Computed values

When La2YO3 in P-3m1, #164 is calculated with r2SCAN meta-GGA, the Ep,mid/Ep,max of the three principal plasma energies is 0.93, the solar absorption efficiency of a flat surface is 28 %, the light transmittance τv of a layer of thickness 10 nm under daylight illumination is 64 %, the LSPR quality factor −ε′/ε″ (λ = 633 nm) is 1.77, the optical reflectance for 633 nm light is 75 % and the reflectance difference between polarizations at 633 nm is 1 points.

We ran r2SCAN meta-GGA on TiV2C in Cmmm and found that its Ep,mid/Ep,max of the three principal plasma energies is 0.71, its solar absorption efficiency of a flat surface is 42 %, its light transmittance τv of a layer of thickness 200 nm under daylight illumination is 0.00 %, its LSPR quality factor −ε′/ε″ (λ = 555 nm) is 0.00, its optical reflectance for 555 nm light is 56 % and its reflectance difference between polarizations at 555 nm is 13 points.

When Mn2Fe3Al4 in P-3m1, #164 is calculated with r2SCAN meta-GGA, the Ep,mid/Ep,max of the three principal plasma energies is 0.99, the solar absorption efficiency of a flat surface is 42 %, the light transmittance τv of a layer of thickness 10 nm under daylight illumination is 35.6 %, the LSPR quality factor −ε′/ε″ (λ = 555 nm) is 0.00, the optical reflectance for 555 nm light is 42 % and the reflectance difference between polarizations at 555 nm is 5 points.

When Hf2CN in R-3m, #166 is calculated with r2SCAN meta-GGA, the Ep,mid/Ep,max of the three principal plasma energies is 1, the solar absorption efficiency of a flat surface is 37 %, the light transmittance τv of a layer of thickness 200 nm under daylight illumination is 0.00 %, the LSPR quality factor −ε′/ε″ (λ = 555 nm) is 0.21, the optical reflectance for 555 nm light is 31 % and the reflectance difference between polarizations at 555 nm is 3 points.

We ran r2SCAN meta-GGA on Hf3As2 in Pnma, #62 and found that its Ep,mid/Ep,max of the three principal plasma energies is 0.81, its solar absorption efficiency of a flat surface is 48 %, its light transmittance τv of a layer of thickness 200 nm under daylight illumination is 0.00 %, its LSPR quality factor −ε′/ε″ (λ = 555 nm) is 0.00, its optical reflectance for 555 nm light is 48 % and its reflectance difference between polarizations at 555 nm is 9 points.

When zinc-blende InSb in F-43m is calculated with r2SCAN meta-GGA (remark: only rough, in a semimetal), the Ep,mid/Ep,max of the three principal plasma energies is 1.

We ran r2SCAN meta-GGA on HfWSi in Pnma, #62 and found that its Ep,mid/Ep,max of the three principal plasma energies is 0.88, its solar absorption efficiency of a flat surface is 45 %, its light transmittance τv of a layer of thickness 10 nm under daylight illumination is 22 %, its LSPR quality factor −ε′/ε″ (λ = 633 nm) is 0.00, its optical reflectance for 633 nm light is 51 % and its reflectance difference between polarizations at 633 nm is 2 points.

We ran r²SCAN+rVV10 on Li8Pb3 in R-3m and found that its Ep,mid/Ep,max of the three principal plasma energies is 1, its solar absorption efficiency of a flat surface is 47 %, its light transmittance τv of a layer of thickness 10 nm under daylight illumination is 49 %, its LSPR quality factor −ε′/ε″ (λ = 633 nm) is 0.20, its optical reflectance for 633 nm light is 42 % and its reflectance difference between polarizations at 633 nm is 29 points.

We ran r2SCAN meta-GGA on YCuSb2 in P4/nmm and found that its Ep,mid/Ep,max of the three principal plasma energies is 1, its solar absorption efficiency of a flat surface is 45 %, its light transmittance τv of a layer of thickness 10 nm under daylight illumination is 26 %, its LSPR quality factor −ε′/ε″ (λ = 633 nm) is 0.00, its optical reflectance for 633 nm light is 50 % and its reflectance difference between polarizations at 633 nm is 4 points.

We ran r2SCAN meta-GGA on PrCu2Si2 in I4/mmm, #139 and found that its Ep,mid/Ep,max of the three principal plasma energies is 0.98, its solar absorption efficiency of a flat surface is 46 %, its light transmittance τv of a layer of thickness 10 nm under daylight illumination is 27 %, its LSPR quality factor −ε′/ε″ (λ = 633 nm) is 0.00, its optical reflectance for 633 nm light is 53 % and its reflectance difference between polarizations at 633 nm is 1 points.

When IrGa2 in Fm-3m, #225 is calculated with r²SCAN+rVV10, the Ep,mid/Ep,max of the three principal plasma energies is 1, the solar absorption efficiency of a flat surface is 30 %, the light transmittance τv of a layer of thickness 10 nm under daylight illumination is 32 %, the LSPR quality factor −ε′/ε″ (λ = 633 nm) is 0.91, the optical reflectance for 633 nm light is 67 % and the reflectance difference between polarizations at 633 nm is 0 points.

When Ta8CN7 in Fm-3m is calculated with r2SCAN meta-GGA, the Ep,mid/Ep,max of the three principal plasma energies is 1, the solar absorption efficiency of a flat surface is 12 %, the light transmittance τv of a layer of thickness 200 nm under daylight illumination is 0.00 %, the LSPR quality factor −ε′/ε″ (λ = 555 nm) is 2.05, the optical reflectance for 555 nm light is 83 % and the reflectance difference between polarizations at 555 nm is 0 points.

We ran r2SCAN meta-GGA on CaMg4Zn in Pmma, #51 and found that its Ep,mid/Ep,max of the three principal plasma energies is 0.90, its solar absorption efficiency of a flat surface is 23 %, its light transmittance τv of a layer of thickness 10 nm under daylight illumination is 23 %, its LSPR quality factor −ε′/ε″ (λ = 300 nm) is 1.79, its optical reflectance for 300 nm light is 70 % and its reflectance difference between polarizations at 300 nm is 5 points.

When MgCu2-type TbAl2 is calculated with r2SCAN meta-GGA, the Ep,mid/Ep,max of the three principal plasma energies is 1, the solar absorption efficiency of a flat surface is 41 %, the light transmittance τv of a layer of thickness 200 nm under daylight illumination is 0.00 %, the LSPR quality factor −ε′/ε″ (λ = 555 nm) is 0.25, the optical reflectance for 555 nm light is 64 % and the reflectance difference between polarizations at 555 nm is 0 points.

We ran r²SCAN+rVV10 on HgSb2 in I4122, #98 and found that its Ep,mid/Ep,max of the three principal plasma energies is 0.82, its solar absorption efficiency of a flat surface is 45 %, its light transmittance τv of a layer of thickness 10 nm under daylight illumination is 18 %, its LSPR quality factor −ε′/ε″ (λ = 532 nm) is 0.00, its optical reflectance for 532 nm light is 56 % and its reflectance difference between polarizations at 532 nm is 13 points.

We ran r2SCAN meta-GGA on InSn3 in I4/mmm and found that its Ep,mid/Ep,max of the three principal plasma energies is 1, its solar absorption efficiency of a flat surface is 13 %, its light transmittance τv of a layer of thickness 10 nm under daylight illumination is 9 %, its LSPR quality factor −ε′/ε″ (λ = 633 nm) is 1.02, its optical reflectance for 633 nm light is 81 % and its reflectance difference between polarizations at 633 nm is 7 points.